Co$_{5}$Pd$_{3}$ in R3m
functional: r2SCAN
net magnetic moment μ: 1.3 μB per atom

(100) UCoP$_{2}$ surface in P4/nmm, 7.3 Å thick layer
functional: LDA
net magnetic moment μ: 0.3 μB per atom